When one NO molecule on H-terminated porous monolayer h-BN (free-standing, ten-atom two-fused-ring pore, 8 rim atoms with one H each) (relaxed defect asymmetric between its two sides, one designated the upper) is calculated with transition-state theory on RPBE-D3(0) on r2SCAN+rVV10 geometries (remark: not checked against measurements; rough, by a factor of ten or more; no tunnelling), the decadic logarithm of the sheet penetration rate (s⁻¹ per opening, from free gas at 1 bar, 25 °C) is 6.7 and the decadic logarithm of the sheet penetration rate (s⁻¹ per opening, from free gas at 1 bar, 400 °C) is 6.5.
We ran transition-state theory on r2SCAN+rVV10 on a free-standing h-BN monolayer with one B vacancy and one S atom on its surface (remark: not checked against measurements; only between two bound sites, not for getting free; leaving the opening costs more; rough, by a factor of ten or more; no tunnelling) and found that its log_10[k(25 °C)/s⁻¹] for crossing the sheet-penetration barrier from the site where it lands is -32.4, its log10 of the prefactor for crossing the barrier through the sheet in s⁻¹, from where it lands, 25 °C is 12.9, its log_10[k(400 °C)/s⁻¹] for crossing the sheet-penetration barrier from the site where it lands is -7.2 and its log10 of the prefactor for crossing the barrier through the sheet in s⁻¹, from where it lands, 400 °C is 12.9.